Computed values

- CdAl2B28 [P1]: r2SCAN meta-GGA hole effective mass mh* at 19° to the [1−10] axis 0.70 m0, hole effective mass at 19 degrees from the direction perpendicular to the ab plane 1.2 m0, hole effective mass mh* at 4° to the [110] axis 2.8 m0
- RuNiYP2 [#119]: r2SCAN meta-GGA avg. Bader charge (Y) 1.72 e, avg. Bader charge (Ni) 0.05 e, avg. Bader charge (Ru) -0.34 e, avg. Bader charge (P) -0.72 e
- Al3Ag2Y3 [#63]: r2SCAN meta-GGA E_f -0.45 eV/atom
- Ir3Fe13 [#38]: r2SCAN meta-GGA DOS at EF with SOC 0.43 per eV per atom, cohesive energy with SOC 5.04 eV/atom
- ZnZr2ScO [#123]: r2SCAN meta-GGA bare plasma frequency ωpl 3.50 eV, Fermi velocity vF (rms) 3.70 ×10⁵ m/s, bulk resistivity × electron mean free path 16.2 ×10⁻¹⁶ Ω m², plasma frequency along the direction where it is lowest 3.25 eV, ωp,max 3.97 eV, product of resistivity and electron mean free path along the most favourable axis 12.5 ×10⁻¹⁶ Ω m²
- TaScO4 [#14]: r2SCAN meta-GGA electron density-of-states effective mass 1.1 m0, 300 K effective density of conduction-band states NC 3e+19 cm^-3, CB1–CB2 separation 0.53 eV, effective mass (holes) 2.3 m0, density-of-states mass md* for holes 2.4 m0, valence-band effective DOS at room temperature 9.5e+19 cm^-3
- C13H21NO2 [#2]: r2SCAN+rVV10 shifted to the HSE06 gap direct absorption onset at α = 1 μm⁻¹ 5.51 eV, theoretical absorption onset energy minus bandgap 0.00 eV, direct absorption onset at α = 10 μm⁻¹ 5.78 eV, direct contribution to the absorption coefficient at 589 nm 0.00 per μm, limiting efficiency of a 0.5-micrometre-thick solar cell based on the direct absorption spectrum 0.0 %
- Ga2SrAs2 [#194]: r2SCAN meta-GGA distance to the convex hull 13 meV per atom, energy of cohesion 3.42 eV/atom, crystal density 5.13 g/cc [experiment: Ga2SrAs2 (monoclinic, P2/m): density = 5.175 g/cm³ (200 K, X-ray density)]
- RbCuGaF6 [C2]: r2SCAN meta-GGA electron effective mass 34.00 m0
- Nb2CuSrO6F [#119]: r2SCAN meta-GGA splitting of the top two valence bands 0.30 eV
- Au2PtPdSr8 [#10]: r2SCAN meta-GGA incompressibility 24 GPa
- Ra2H2S [#164]: r2SCAN+SOC VB spin splitting 0.00 meV, valence-band spin-splitting strength αv 0.00 eV Å, conduction band spin-splitting energy 0.00 meV, linear spin-splitting coefficient of the conduction band 0.00 eV Å
- BiCu2F8 [I422]: r2SCAN meta-GGA logarithmic derivative of the magnetic moment with respect to volume -0.43, bulk modulus 37.5 GPa
- RbFe2AuI8 [C2/m]: r2SCAN+U+rVV10 Fe–I nearest-neighbor distance 2.55 Å, Au–I nearest-neighbor distance 2.69 Å, Rb–I nearest-neighbor distance 3.65 Å
- In2PtY5 [#55]: r2SCAN meta-GGA E_f -0.71 eV/atom
- Rh4Ag3SrO12 [#204]: r2SCAN meta-GGA partial DOS of Ag 4d states at EF per eV and Ag atom 0.098, partial DOS of Sr 4d states at EF per eV and Sr atom 0.003, partial DOS of Rh 4d states at EF per eV and Rh atom 0.85, partial DOS of O 2p states at EF per eV and O atom 0.23
- BiIn4 [#64]: r2SCAN+rVV10 Re εr at 633 nm wavelength -29, imaginary part of the dielectric function at 633 nm 22
- Ir2ZnTe4 [#227]: r2SCAN+rVV10 average volume per atom 25.0 A^3/atom
- Tl2TcI4Br2 [C2/m]: r2SCAN+rVV10 avg. Bader charge (Tl) 0.68 e, avg. Bader charge (Tc) 1.15 e, avg. Bader charge (I) -0.38 e, avg. Bader charge (Br) -0.50 e
- ZnRh3Zr2 [#164]: r2SCAN meta-GGA C_abs/V of a small sphere in water (400–700 nm) 11 μm²/μm³, C_abs/V of a small sphere in water (700–1350 nm) 6.6 μm²/μm³
- Sc6SbAs2P3 [#12]: HSE06 hybrid DFT theoretical E_gap with SO coupling 0.00 eV
- In4AuRh [#123]: r2SCAN meta-GGA DOS at EF with SOC 0.42 per eV per atom
- La8As3TeSe4 [#166]: r2SCAN+rVV10 partial DOS of La 5d states at EF per eV and La atom 0.55, partial DOS of La 4f states at EF per eV and La atom 0.10, partial DOS of As 4s states at EF per eV and As atom 0.001, partial DOS of As 4p states at EF per eV and As atom 0.060, partial DOS of Te 5s states at EF per eV and Te atom 0.001, partial DOS of Te 5p states at EF per eV and Te atom 0.065
- ZnMg3Sr [#11]: r2SCAN meta-GGA magnitude of CQ(Zn) 8.60 MHz, highest pure quadrupole resonance frequency of zinc 2.49 MHz
- Zr5C4O [Immm]: r2SCAN meta-GGA ε2^inter(3 eV) 10, ε2^inter(5 eV) 9.8
- Bi2SnRh7Te2 [#12]: r2SCAN meta-GGA avg. Bader charge (Rh) -0.31 e, avg. Bader charge (Sn) 0.93 e, avg. Bader charge (Bi) 0.45 e, avg. Bader charge (Te) 0.15 e
- Al4Cu2La3 [#12]: r2SCAN meta-GGA average atomic basin volume of lanthanum from Bader analysis 24.7 Å³, average atomic basin volume of copper from Bader analysis 23.9 Å³, average atomic basin volume of aluminum from Bader analysis 21.5 Å³
- Bi3Ca2Ba2 [#12]: r2SCAN+rVV10 hydrostatic pressure coefficient of the energy gap 56.4 meV/GPa, theoretical derivative of the band gap with respect to ln V -1.49 eV, theoretical direct-gap volume deformation potential aV -1.69 eV, bulk modulus 26.5 GPa
- C13H8Cl2N6O2 [#2]: r2SCAN+rVV10 average volume per atom 10.9 A^3/atom
- NbPt8 [I4/mmm]: r2SCAN meta-GGA density of electronic states at εF 0.87 per eV per atom
- La2Pt4GaSn3 [P-4m2]: r2SCAN meta-GGA L* value 75, color coordinate a* -4, b* (CIELAB color) 10, C* 11
- Nb8La3O24 [#12]: r2SCAN meta-GGA bare plasma frequency ωpl 1.89 eV, Fermi velocity vF (rms) 4.95 ×10⁵ m/s, bulk resistivity × electron mean free path 68.4 ×10⁻¹⁶ Ω m², plasma frequency along the direction where it is lowest 0.10 eV, ωp,max 2.41 eV, product of resistivity and electron mean free path along the most favourable axis 43.6 ×10⁻¹⁶ Ω m²